Simulation summary

We ran rev-vdW-DF2 on the reaction MoCp2Cl2* + O* → Mo(cyclo[CCHCHCHCH])CpCl2* + OH* on Mo(110) precovered with 9.1 O per nm² (slab area 1.75 × 10⁻¹⁴ cm² per cell) (remark: the barrier may be far too high, as the path may not begin at the reactant's lowest pose) and found that its C-H distance in the transition state (breaking bond) is 1.40 Å, its H-O distance in the transition state (forming bond) is 1.24 Å, its magnitude of the transition state's imaginary frequency (rigid slab) is 1118 cm-1, its net Bader charge on the adsorbate in the transition state is -1.61 e and its zero-point correction to the forward barrier is -0.26 eV.